Simulation summary

crystal  space group  theory  result
C4H4FN3O  No. 14  SCAN  mean electron effective mass 3.16 electron masses
Ga4In2Te5Se  No. 8  rev-vdW-DF2  mean electron effective mass 0.12 electron masses
MoPbSe3Te  No. 6  LDA  formation energy -0.17 eV per atom
TaPb2BiO6  No. 87  PBEsol  lowest optical phonon at the zone centre (negative if imaginary) -128.3 cm⁻¹